First-principles data

interstitial Cr inside the layer in free-standing monolayer 2H-MoTe2 | HSE06 (remark: such sites, shapes and spins missed their lab check) | nearest-neighbour Cr–Mo distance in charge state 0 2.43 Å | q_Bader(Cr), charge state 0 0.60 e | nearest-neighbour Cr–Mo distance in charge state -1 2.43 Å | q_Bader(Cr), charge state -1 0.59 e | nearest-neighbour Cr–Te distance in charge state -2 2.61 Å | q_Bader(Cr), charge state -2 0.78 e